DFT results

| crystal | symmetry | system | theory | remark | result |
|---|---|---|---|---|---|
| trigonal CsInBiH | P3m1, No. 156 | +1% (0001) biaxial strain | BLYP | - | cell volume per atom 38 A^3/atom |
| C6H6N2O4S | Cc | +1.5% shear strain between [001] and [010] | PBEsol+D3(BJ) | - | calculated energy band gap 2.8 eV |
| Ta3Al | P4/mmm | - | optB88-vdW | doubtful | average v_F 3.439 10⁵ m/s |
| tetragonal LiO₂Br | P4₂/ncm, No. 138 | - | r2SCAN+D3(BJ) | - | calculated minimum direct band gap 1.931 eV |
| ZnY2GeN4 | I-42m | - | vdW-DF2 | - | K_0 99 GPa |
| SiPd2 | I4/mmm | +2.25% shear strain between [100] and [001] | DFT-LDA | doubtful | average v_F 7.649 10⁵ m/s |
| orthorhombic Li₂Pt₂Ga | Immm, No. 71 | - | r2SCAN meta-GGA | - | cell volume per atom 16 A^3/atom |
| hexagonal WNb₂S₆ | P-6m2, No. 187 | external pressure of 1 GPa | r2SCAN+D3(BJ) | - | electronic density of states near the Fermi level (within about 0.2 eV) 0.567 states/eV per atom |